First-principles data

With r²SCAN, we obtain for Ga₂TiO₅ (space group C2/c) a shear modulus of 87.9 GPa, a Young's modulus of 233 GPa, a Poisson ratio of 0.32, a density of 5.48 g/cm³, a hydrostatic bulk modulus of 217 GPa and a universal anisotropy index of 0.16.
As measured, MnTa2O6 (tantalite, Pbcn) has a density of 8.1 g/cm³. Calculations on MnTa2O6 (space group P-31m) with r2SCAN+U yield an energy above hull of 63 meV/atom, a density of 7.82 g/cm³ and a formation energy with spin-orbit coupling of -2.936 eV/atom.
Calculations on AcFeO₃ (space group Imma) with r2SCAN with spin–orbit coupling yield a magnetic anisotropy constant of 0.091 MJ/m³ and a magnetic anisotropy energy of 0.036 meV per magnetic atom.
Calculations on Nb₃WSe₂S₆ (space group Imm2) with r2SCAN+rVV10 yield a nearest neighbours (W–S) of 2.42 Å, a nearest neighbours (Nb–S) of 2.46 Å and a nearest neighbours (Nb–Se) of 2.59 Å.